DFT results

| Formula | Case | Method | Remark | d(Co–C) at the transition state for the bond being cleaved [Å] | Rigid-slab imaginary frequency at the first-order saddle point, given as a positive number [cm-1] | q_ads(TS), net Bader charge [e] | ΔZPE‡ (forward) [eV] |
|---|---|---|---|---|---|---|---|
| surface reaction Co(CO)₄(a) → Co(CO)₃(a) + CO(a) on Si-terminated CoSi₂(111) with H preadsorbed at 8.1 atoms nm⁻² | supercell area of 1.12 nm² | rev-vdW-DF2 | the layer has a lower arrangement that the search missed | 2.43 | 63 | -0.60 | -0.03 |